DFT results

gaseous Hf(NCO)2⁻, doublet, anion of: bis(isocyanato)hafnium by ωB97X-D3(BJ) → zero-point energy correction 0.682 eV, lowest vibrational frequency in the harmonic approximation 8 cm^-1, ω_max (harmonic) 2314 cm^-1
gaseous HfCpH⁺, doublet, cation of: (cyclopentadienyl)hydridohafnium by ωB97X-D3(BJ) → zero-point energy correction 2.467 eV
gaseous B(SH)2, name: bis(sulfanyl)boron by ωB97X-D3(BJ) → zero-point energy correction 0.605 eV, lowest vibrational frequency in the harmonic approximation 219 cm^-1, ω_max (harmonic) 2734 cm^-1
gaseous Sc(OMe)3, name: trimethoxoscandium by ωB97X-D3(BJ) → zero-point energy correction 3.381 eV
gaseous Ga(iPr), name: isopropylgallium by ωB97X-D3(BJ) → zero-point energy correction 2.500 eV
gaseous ZrBr⁻, triplet, anion of: zirconium monobromide by ωB97X-D3(BJ) → zero-point energy correction 0.013 eV, vibrational frequency (harmonic) 217 cm^-1
gaseous Zn(OMe)⁻, singlet, anion of: methoxozinc by ωB97X-D3(BJ) → zero-point energy correction 1.061 eV, lowest vibrational frequency in the harmonic approximation 74 cm^-1, ω_max (harmonic) 2876 cm^-1
gaseous Si(O)HBr⁻, doublet, anion of: bromohydridooxosilicon by ωB97X-D3(BJ) → zero-point energy correction 0.312 eV
gaseous Rh(NO)⁻, doublet, anion of: nitrosylrhodium by ωB97X-D3(BJ) → zero-point energy correction 0.162 eV
gaseous CuCp(SMe2)⁻, doublet, in loosely held pieces, anion of: (cyclopentadienyl)(dimethyl sulfide)copper by ωB97X-D3(BJ) → zero-point energy correction 4.136 eV
gaseous ScCl2(OEt)⁻, doublet, anion of: dichloro(ethoxo)scandium by ωB97X-D3(BJ) → zero-point energy correction 1.943 eV
gaseous IrH(PF3)4⁻, doublet, anion of: hydridotetrakis(trifluorophosphine)iridium by ωB97X-D3(BJ) → zero-point energy correction 1.323 eV
gaseous Pt(CO)2(PH3), name: dicarbonyl(phosphine)platinum by ωB97X-D3(BJ) → zero-point energy correction 1.179 eV
gaseous HfCp(NMe2)2⁻, singlet, anion of: (cyclopentadienyl)bis(dimethylamido)hafnium by ωB97X-D3(BJ) (remark: more diffuse functions might bind the anion more; the ion is at best metastable) → zero-point energy correction 6.650 eV
gaseous YCl3(CO), name: carbonyltrichloroyttrium by ωB97X-D3(BJ) → zero-point energy correction 0.274 eV, lowest vibrational frequency in the harmonic approximation 28 cm^-1, ω_max (harmonic) 2324 cm^-1
gaseous Ru(CO)4(NMe3), name: tetracarbonyl(trimethylamine)ruthenium by ωB97X-D3(BJ) → zero-point energy correction 4.308 eV
gaseous IrMeF3⁺, singlet, cation of: trifluoro(methyl)iridium by ωB97X-D3(BJ) → zero-point energy correction 1.202 eV, lowest vibrational frequency in the harmonic approximation 114 cm^-1, ω_max (harmonic) 3204 cm^-1
gaseous Te(tBu)⁻, singlet, anion of: (tert-butyl)tellurium by ωB97X-D3(BJ) → zero-point energy correction 3.292 eV
gaseous Ga(NEt2)3⁺, doublet, cation of: tris(diethylamido)gallium by ωB97X-D3(BJ) → zero-point energy correction 11.402 eV
gaseous C5F12⁻, doublet, much stretched, anion of: perfluoropentane by ωB97X-D3(BJ) → zero-point energy correction 1.709 eV
gaseous LaI2, name: lanthanum diiodide by ωB97X-D3(BJ) → zero-point energy correction 0.028 eV
gaseous MoCl4(NH2)⁺, singlet, cation of: amidotetrachloromolybdenum by ωB97X-D3(BJ) → zero-point energy correction 0.907 eV, lowest vibrational frequency in the harmonic approximation 60 cm^-1, ω_max (harmonic) 3676 cm^-1
gaseous HfCl(OMe)2⁺, singlet, cation of: chlorodimethoxohafnium by ωB97X-D3(BJ) → zero-point energy correction 2.328 eV
gaseous TaFCl2⁻, doublet, anion of: dichlorofluorotantalum by ωB97X-D3(BJ) → zero-point energy correction 0.093 eV
gaseous Ta(SH)4, name: tetrakis(sulfanyl)tantalum by ωB97X-D3(BJ) → zero-point energy correction 0.999 eV
gaseous RhF(CO)3⁻, doublet, anion of: tricarbonylfluororhodium by ωB97X-D3(BJ) → zero-point energy correction 0.662 eV, lowest vibrational frequency in the harmonic approximation 26 cm^-1, ω_max (harmonic) 2090 cm^-1
gaseous MoCl4(NCMe)2, name: bis(acetonitrile)tetrachloromolybdenum by ωB97X-D3(BJ) → zero-point energy correction 2.739 eV
gaseous SnH(SiH3)⁺, doublet, rearranged, cation of: hydrido(silyl)tin by ωB97X-D3(BJ) → zero-point energy correction 0.888 eV, lowest vibrational frequency in the harmonic approximation 160 cm^-1, ω_max (harmonic) 2357 cm^-1
gaseous C2F5Cl, name: chloropentafluoroethane by ωB97X-D3(BJ) → zero-point energy correction 0.758 eV, lowest vibrational frequency in the harmonic approximation 71 cm^-1, ω_max (harmonic) 1373 cm^-1
gaseous HfCp2(OMe)⁺, singlet, cation of: bis(cyclopentadienyl)(methoxo)hafnium by ωB97X-D3(BJ) → zero-point energy correction 5.789 eV
gaseous MoCl4(PMe3)⁻, quartet, anion of: tetrachloro(trimethylphosphine)molybdenum by ωB97X-D3(BJ) → zero-point energy correction 3.278 eV
gaseous GaCl(OH2)⁺, doublet, cation of: aquachlorogallium by ωB97X-D3(BJ) → zero-point energy correction 0.699 eV, lowest vibrational frequency in the harmonic approximation 121 cm^-1, ω_max (harmonic) 3839 cm^-1